{"formula": "monoclinic Ba₂CaB₂O₆(100)", "sg": "C2/m", "case": "film 8.4 angstroms in thickness", "xc": "AM05", "remark": "doubtful: it includes the strain energy of another functional's geometry", "surface energy σ [J/m²]": 0.93}
{"formula": "GdScO3", "sg": "Pnma", "case": "(001) surface, 8.2 Å film", "xc": "PBEsol", "surface energy σ [J/m²]": 1.40}
{"formula": "rhombohedral HgMgTe₂(112̄0)", "sg": "R3m", "case": "film 9.2 angstroms in thickness", "xc": "r2SCAN", "surface energy σ [J/m²]": 0.26}
{"formula": "Z phase (NbCrN)", "case": "(100)-oriented surface, film 7.6 angstroms in thickness", "xc": "PBE", "remark": "doubtful", "surface energy σ [J/m²]": 3.10}
{"formula": "β-molybdenum digermanide(110)", "case": "film 4.7 angstroms in thickness", "xc": "PBE", "surface energy σ [J/m²]": 1.60}
{"formula": "MgZnO2", "sg": "P3m1", "case": "(11-20) surface, 4.9 Å film", "xc": "rigid-ion Morse (force field)", "surface energy σ [J/m²]": 1.27}
{"formula": "TiV4Si3", "sg": "I4/mcm", "case": "(101) surface, 10.6 Å film", "xc": "LDA", "remark": "doubtful: it includes the strain energy of another functional's geometry", "surface energy σ [J/m²]": 2.44}
{"formula": "hexagonal MoN (molybdenum mononitride)", "sg": "P6₃/mmc", "case": "(112̄0)-oriented surface, film 5.7 angstroms in thickness", "xc": "PBE", "remark": "doubtful: it includes the strain energy of another functional's geometry", "surface energy σ [J/m²]": 2.31}
{"formula": "WMo", "sg": "P4/mmm", "case": "(110) surface, 6.7 Å film", "xc": "PBE", "surface energy σ [J/m²]": 3.12}
{"formula": "cubic PdAl(001)", "sg": "P2₁3", "case": "film 7.4 angstroms in thickness", "xc": "MEAM (force field)", "surface energy σ [J/m²]": 1.29}
{"formula": "theta-Al₂Cu(100)", "sg": "I4/mcm", "case": "film 12.1 angstroms in thickness", "xc": "PET-OMAD-S (machine-learned potential)", "surface energy σ [J/m²]": 1.47}
{"formula": "orthorhombic SnSiO₄(010)", "sg": "Cmmm", "case": "film 13.0 angstroms in thickness", "xc": "r2SCAN", "remark": "doubtful: it includes the strain energy of another functional's geometry", "surface energy σ [J/m²]": 1.45}
{"formula": "rock-salt SrTe", "sg": "Fm-3m", "case": "(110) surface, 18.7 Å film", "xc": "r2SCAN+D4", "remark": "doubtful: it includes the strain energy of another functional's geometry", "surface energy σ [J/m²]": 0.72}
{"formula": "B2 YRh(110)", "case": "film 19.1 angstroms in thickness", "xc": "PBE", "remark": "doubtful: it includes the strain energy of another functional's geometry", "surface energy σ [J/m²]": 1.21}
{"formula": "antifluorite dilithium selenide(111)", "sg": "Fm3̄m", "case": "film 10.3 angstroms in thickness", "xc": "LDA", "surface energy σ [J/m²]": 0.40}
{"formula": "Heusler VMn₂Al(110)", "sg": "Fm3̄m", "case": "film 8.1 angstroms in thickness", "xc": "r2SCAN", "remark": "doubtful: it includes the strain energy of another functional's geometry", "surface energy σ [J/m²]": 2.02}